Calculated properties

MnNi₂PtN (space group P4/mmm) by r2SCAN meta-GGA → D(EF) with spin-orbit interaction 0.71 per eV per atom, cohesion energy calculated with SO coupling 4.76 eV per atom
CoNi₂Ir (space group Pmm2) by r2SCAN meta-GGA → D(EF) with spin-orbit interaction 1.05 per eV per atom, cohesion energy calculated with SO coupling 5.03 eV per atom
Mn₂Au₆Zn (space group P4₂/mnm) by r2SCAN meta-GGA → D(EF) with spin-orbit interaction 0.27 per eV per atom
LaGdAu₂Ge₂ (space group P3m1) by r2SCAN meta-GGA → D(EF) with spin-orbit interaction 0.15 per eV per atom
HfPd₈Ga₂ (space group C2/m) by r2SCAN meta-GGA → D(EF) with spin-orbit interaction 0.43 per eV per atom
Zr₆PtP₂ (space group P6̄2m) by r2SCAN meta-GGA → D(EF) with spin-orbit interaction 0.64 per eV per atom, cohesion energy calculated with SO coupling 6.07 eV per atom
Sr₄Au₉Ga₁₃ (space group P6̄m2) by r2SCAN meta-GGA → D(EF) with spin-orbit interaction 0.35 per eV per atom
Hf6CrSi2 (space group P-62m) by r2SCAN meta-GGA → D(EF) with spin-orbit interaction 0.68 per eV per atom, cohesion energy calculated with SO coupling 5.82 eV per atom